Simulation summary

crystal  case  functional  remark  result
interstitial O atom in the vicinity of the a-HfO2/a-In3GaZn2O8 interface  4.3 Å deep in a-In3GaZn2O8 from interface 2, coordination 2 In + 2 Zn (q = +2), 3 In + 1 Zn (q = -2)  TASK  one site in one model; a metastable level in HSE06; the glass itself may hold the carrier; includes a wider rearrangement of the stack; not converged with the cell's size; the same calculation in HSE06 missed its lab check  0/-1 trap level above the valence band edge of amorphous In3GaZn2O8 0.64 eV; -1/-2 trap level above the valence band edge of amorphous In3GaZn2O8 0.11 eV
N on O's site near the interface of amorphous Al2O3 on amorphous In3GaZn2O8  6.9 Å into the amorphous In3GaZn2O8 from interface 1, at a site bonded to 1 Ga + 1 In + 2 Zn  r2SCAN  one site in one model; a metastable level in HSE06; the glass itself may hold the carrier; includes a wider rearrangement of the stack; not converged with the cell's size; the same calculation in HSE06 missed its lab check  +3/+2 trap level above the valence band edge of amorphous In3GaZn2O8 0.94 eV; +2/+1 trap level above the valence band edge of amorphous In3GaZn2O8 1.05 eV; +1/0 trap level above the valence band edge of amorphous In3GaZn2O8 0.85 eV